tetragonal Cu3AsS4, under 6 GPa / PBEsol / optical reflectivity at a wavelength of 589 nm 31.58 % / index of refraction at 589 nm 3.369 / imaginary part of the refractive index at 589 nm 0.780 / index of refraction at 193 nm 2.285 / imaginary part of the refractive index at 193 nm 1.540 [experiment: Cu3AsS4 (enargite, Pmn21) at ambient pressure: refractive index 2.82 (least principal value)]
monoclinic NiSr2I [P21/m], keeping the Sr2PtI lattice / vdW-DF2 / electronic DOS in a window of about ±0.2 eV centered on the Fermi energy 0.533 states/eV per atom
Zr6Al2PN [C2/m] / HSE06 / electronic DOS in a window of about ±0.2 eV centered on the Fermi energy 0.442 states/eV per atom
Rb2InBiCl6 [Fm-3m] / M06-2X / computed energy band gap 3.79 eV
rhombohedral Cd3BeTe3S [R3m] / TASK / hole eff. mass (directional harmonic avg.) 0.559 mₑ
orthorhombic CdPbSe2 [Pmmn] / LDA / GH 19.04 GPa / E_Hill 49.76 GPa / Poisson's ratio νH in the Hill approximation 0.307
trigonal Zn2Au7 [P-31m] / SevenNet-l3i5 (machine-learned potential) / elastic modulus C44 18.64 GPa / Poisson's ratio νH in the Hill approximation 0.467
rhombohedral Co3MoSi4 [R3], +1% biaxial strain parallel to (0001), zero out-of-plane strain / r2SCAN / mean nearest-neighbour distance 2.316 Å / shortest bond length from Co to its first coordination sphere 2.301 Å / longest Co bond length in the first coordination shell 2.862 Å